DFT results

Formula, Space group, Case, Theory, Remark, Result
B2O6PbSn, R-3, +3% uniaxial strain along [0001], r2SCAN0+SOC, -, calculated energy gap 5.91 eV
CuRbS, I4/mmm, -, GGA-PBEsol, without LO-TO splitting, highest optical phonon frequency at Γ 423 cm-1
CdNbPt2, P4/mmm, -, LAK, -, V/N 17.7 Å³/atom
Cd2Be2S3Se, Amm2, -, mBEEF, -, V/N 20.2 Å³/atom
Lu4SiGe3O14, R-3m, -, DD-r2SCANH+SOC, -, calculated energy gap 6.76 eV
ordered Al0.5Ga0.5Sb, P-4m2, -, r2SCAN+rVV10, -, ΔH_mix relative to GaSb (F-43m) and AlSb (F-43m) 4.439 meV atom⁻¹
Pd8Te, I4/mmm, -2% uniaxial strain along [001], GGA-PBEsol, -, V/N 15.1 Å³/atom
Pt2S2Te4Zr, P3m1, +1.5% biaxial strain in the (0001) plane, r2SCAN+rVV10, without LO-TO splitting, highest optical phonon frequency at Γ 290 cm-1
AgAlScY, F-43m, -, DFT-LDA, -, bulk elastic modulus 84 GPa
magnesium indium selenide (MgIn2Se4), R-3m, -, PET-OMAD-S+D3(BJ) (machine-learned potential), -, minimum optical phonon frequency ω_min at the Γ point (imaginary modes negative) 28.94 cm-1
GeNiPd, P4/nmm, -, AM05, -, formation energy from the elements -0.52 eV atom⁻¹
AsP3Se2Te4, Cm, -, PET-OMat-S+D3(BJ) (machine-learned potential), without LO-TO splitting, highest optical phonon frequency at Γ 322 cm-1
ordered InAs0.75Sb0.25, R3m, -1.5% biaxial strain in the (0001) plane, PET-OMAD-S (machine-learned potential), without LO-TO splitting, highest optical phonon frequency at Γ 215 cm-1
LiTiRhSi, F-43m, -, GGA-PBEsol, without LO-TO splitting, highest optical phonon frequency at Γ 472 cm-1
Al2Ca2Se5, P-3m1, -, r2SCAN+D3(BJ), -, formation energy from the elements -1.54 eV atom⁻¹
CuHg2ScSe4, I-4, -, SevenNet-l3i5 (machine-learned potential), without LO-TO splitting, highest optical phonon frequency at Γ 233 cm-1
BaGa2In2SrZn4, Amm2, -, r2SCAN meta-GGA, doubtful, density of states N(E) averaged over approximately EF ± 0.2 eV 0.355 states/eV per atom
RuPd2NiGe2, P-4m2, "+1.5% uniaxial strain along [001], other dimensions held", r2SCAN meta-GGA, -, density of states N(E) averaged over approximately EF ± 0.2 eV 0.747 states/eV per atom; total energy per atom referenced to zero strain 2.883 meV atom⁻¹; axial stress under uniaxial loading (tensile positive) 4.080 GPa
Cu3HfS4, P-43m, -, PET-MAD-S 1.6 (machine-learned potential), -, V/N 21.2 Å³/atom
HfMoNb4, Amm2, -, HSE06 hybrid DFT, -, calculated energy gap 0.00 eV
HgZn3Se2Te2, R3m, -1% uniaxial strain along [1-100], Stillinger-Weber (force field), -, minimum optical phonon frequency ω_min at the Γ point (imaginary modes negative) 37.17 cm-1
FrNaSe, P4/nmm, -, GGA-PBEsol, -, V/N 33.6 Å³/atom
ordered RuGa0.5Al0.5, P4/mmm, -, vdW-DF-cx, -, minimum optical phonon frequency ω_min at the Γ point (imaginary modes negative) 145.5 cm-1
C3NbVW, Amm2, -, MS-B86bl, -, V/N 10.4 Å³/atom